Simulation summary

Crystal	Case	Method	Remark	Result
amorphous InGaZnO4 (cooled at 3 K/ps)	O atom (bonded to 1 In, 1 Ga and 1 Zn; 2.97 Å from the defect) at an O vacancy (charge 0; the missing O was bonded to 2 In and 1 Zn; nearest metals Zn at 1.6 Å, In at 1.9 Å, In at 1.9 Å, Ga at 3.3 Å and Zn at 3.6 Å)	r2SCAN meta-GGA	not checked against measurements; a learned potential made the glass; with the core hole its sign may differ	initial-state ΔBE(O 1s) vs. the O mean in the defect-free film 0.15 eV; change in the atom's initial-state O 1s binding energy on introducing the defect 0.14 eV
amorphous In-Ga-Zn oxide (In:Ga:Zn = 1:3:2)	O atom (bonded to 1 In and 2 Ga; 3.15 Å from the defect) at an O vacancy holding one H (charge -1; as H on metal; the missing O was bonded to 2 In, 1 Ga and 1 Zn; nearest metals Ga at 1.8 Å, In at 1.9 Å, Zn at 2.6 Å, In at 3.0 Å and Ga at 3.6 Å)	r2SCAN meta-GGA	not checked against measurements; a learned potential made the glass; it may ionize in a larger cell; metals trap two of the electrons, and in HSE06 such forms are almost never as stable as charge +1; without the cell's charged background, about 0.2 eV higher per unit of positive charge; with the core hole its sign may differ	initial-state ΔBE(O 1s) vs. the O mean in the defect-free film -0.44 eV; change in the atom's initial-state O 1s binding energy on introducing the defect -0.10 eV
amorphous In-Ga-Zn-O (In:Ga:Zn = 3:1:1)	O atom (bonded to 3 In; 2.18 Å from the defect) at an O vacancy (charge 0; the missing O was bonded to 2 In and 1 Zn; nearest metals In at 2.0 Å, Zn at 2.1 Å, In at 2.6 Å, In at 2.7 Å and Ga at 3.4 Å)	r2SCAN meta-GGA	not checked against measurements; a learned potential made the glass; it may ionize in a larger cell; with the core hole its sign may differ	initial-state ΔBE(O 1s) vs. the O mean in the defect-free film -0.20 eV; change in the atom's initial-state O 1s binding energy on introducing the defect 0.18 eV
amorphous In-Ga-Zn-O (In:Ga:Zn = 4:2:3)	O atom (bonded to 2 In and 1 Ga; 2.78 Å from the defect) at an O vacancy holding one H (charge +1; as H on metal; the missing O was bonded to 3 In; nearest metals In at 2.0 Å, In at 2.2 Å, In at 2.2 Å, Ga at 3.0 Å and Zn at 3.1 Å)	r2SCAN meta-GGA	not checked against measurements; a learned potential made the glass; without the cell's charged background, about 0.2 eV higher per unit of positive charge; with the core hole its sign may differ	initial-state ΔBE(O 1s) vs. the O mean in the defect-free film 0.04 eV; change in the atom's initial-state O 1s binding energy on introducing the defect 0.41 eV
amorphous gallium-zinc oxide (5:1 Ga:Zn)	O atom (neighbours Ga at 1.84 Å (which has 4 O), Ga at 1.87 Å (4 O), Ga at 1.93 Å (5 O)), defect-free, quenched sample 2	r2SCAN meta-GGA	not checked against measurements; a learned potential made the glass	initial-state ΔBE(O 1s) vs. the O mean in the defect-free film 0.09 eV
amorphous In-Ga-Zn oxide (In:Ga:Zn = 4:1:1)	O atom (neighbours In at 2.10 Å (which has 5 O), In at 2.12 Å (6 O), In at 2.26 Å (6 O), In at 2.28 Å (5 O); 3.62 Å from the defect) at interstitial H (charge -1; as H on metal; nearest metals Zn at 1.7 Å, In at 2.1 Å, Ga at 2.2 Å, In at 3.2 Å and In at 3.7 Å)	r2SCAN meta-GGA	not checked against measurements; a learned potential made the glass; usually not the lowest form at this charge; includes a lasting rearrangement of the glass; without the cell's charged background, about 0.2 eV higher per unit of positive charge; with the core hole its sign may differ	initial-state ΔBE(O 1s) vs. the O mean in the defect-free film 0.11 eV; change in the atom's initial-state O 1s binding energy on introducing the defect 0.81 eV
amorphous gallium-zinc oxide (1:2 Ga:Zn)	O atom (bonded to 2 Ga; to 2 Ga and 1 Zn without the defect; 1.43 Å from the defect) at interstitial H (charge -1; as a hydroxyl; nearest metals Zn at 2.3 Å, Zn at 2.4 Å, Ga at 2.6 Å, Ga at 2.6 Å and Ga at 2.9 Å)	r2SCAN meta-GGA	not checked against measurements; a learned potential made the glass; metals trap two of the electrons, and in HSE06 such forms are almost never as stable as charge +1; without the cell's charged background, about 0.2 eV higher per unit of positive charge; with the core hole its sign may differ	initial-state ΔBE(O 1s) vs. the O mean in the defect-free film -0.54 eV; change in the atom's initial-state O 1s binding energy on introducing the defect -0.93 eV
In2O3 in the amorphous phase	O atom (bonded to 4 In; 2.75 Å from the defect) at interstitial H (charge +1; as a hydroxyl; nearest metals In at 2.5 Å, In at 2.5 Å, In at 2.7 Å, In at 2.8 Å and In at 2.9 Å)	r2SCAN meta-GGA	not checked against measurements; a learned potential made the glass; without the cell's charged background, about 0.2 eV higher per unit of positive charge; with the core hole its sign may differ	initial-state ΔBE(O 1s) vs. the O mean in the defect-free film 0.14 eV; change in the atom's initial-state O 1s binding energy on introducing the defect 0.02 eV
Ga2O3 in the amorphous phase	O atom (bonded to 4 Ga; to 3 Ga without the defect; 2.87 Å from the defect) at an O vacancy (charge +2; the missing O was bonded to 3 Ga; nearest metals Ga at 2.4 Å, Ga at 2.5 Å, Ga at 2.6 Å, Ga at 3.5 Å and Ga at 3.5 Å)	r2SCAN meta-GGA	not checked against measurements; a learned potential made the glass; includes a lasting rearrangement of the glass; without the cell's charged background, about 0.2 eV higher per unit of positive charge; with the core hole its sign may differ	initial-state ΔBE(O 1s) vs. the O mean in the defect-free film 0.13 eV; change in the atom's initial-state O 1s binding energy on introducing the defect 0.22 eV
amorphous In-Ga-Zn-O (In:Ga:Zn = 2:1:1)	O atom (bonded to 1 In, 1 Ga and 1 Zn; 3.31 Å from the defect) at an O vacancy (charge 0; the missing O was bonded to 3 In and 1 Zn; nearest metals Zn at 1.8 Å, In at 1.9 Å, In at 2.1 Å, In at 2.2 Å and In at 3.6 Å)	r2SCAN meta-GGA	not checked against measurements; a learned potential made the glass; includes a lasting rearrangement of the glass; with the core hole its sign may differ	initial-state ΔBE(O 1s) vs. the O mean in the defect-free film -0.54 eV; change in the atom's initial-state O 1s binding energy on introducing the defect -0.16 eV
amorphous In-Zn oxide (In:Zn = 1:2)	O atom (bonded to 4 Zn; 3.00 Å from the defect) at an O vacancy holding one H (charge +1; as H on metal; the missing O was bonded to 1 In and 3 Zn; nearest metals Zn at 1.6 Å, Zn at 2.3 Å, In at 2.3 Å, Zn at 2.9 Å and Zn at 3.6 Å)	r2SCAN meta-GGA	not checked against measurements; a learned potential made the glass; includes a lasting rearrangement of the glass; without the cell's charged background, about 0.2 eV higher per unit of positive charge; with the core hole its sign may differ	initial-state ΔBE(O 1s) vs. the O mean in the defect-free film 0.42 eV; change in the atom's initial-state O 1s binding energy on introducing the defect -0.01 eV
amorphous indium-zinc oxide (1:1 In:Zn)	O atom (bonded to 2 In and 2 Zn; to 3 In and 1 Zn without the defect; 2.35 Å from the defect) at an O vacancy holding two H (charge +2; as one H on metal and a hydroxyl; the missing O was bonded to 2 In and 1 Zn; nearest metals Zn at 1.9 Å, In at 2.0 Å, In at 2.3 Å, In at 3.2 Å and In at 3.4 Å)	r2SCAN meta-GGA	not checked against measurements; a learned potential made the glass; without the cell's charged background, about 0.2 eV higher per unit of positive charge; with the core hole its sign may differ	initial-state ΔBE(O 1s) vs. the O mean in the defect-free film 0.06 eV; change in the atom's initial-state O 1s binding energy on introducing the defect 0.09 eV